[r²SCAN+rVV10] clean Mo(110), surface Mo atom (bonded to 10 Mo, and to N of the adsorbate; level with the adsorbate-free surface's top heavy atom; one of 2 alike) beside reacted NF3 (split into N (on Mo) and 3 × F (on Mo)), surface coverage 0.89 nm⁻² (remark: other products may be lower): length of the shortest molybdenum–molybdenum bond = 2.66 Å, longest Mo–Mo bond = 3.17 Å, d(Mo–N_ads) = 1.94 Å